Calculated properties

With r2SCAN+rVV10, we obtain for a neutral vacant lead site in K2PbSeTe in No. 11 (periodic cell with 40 atoms) (remark: doubtful: the moment doesn't fit the electron count, so bands are partly filled on this k-mesh) a net spin magnetic moment per cell of 1 μB and a largest local magnetic moment (spin contribution) of 0.658 μB.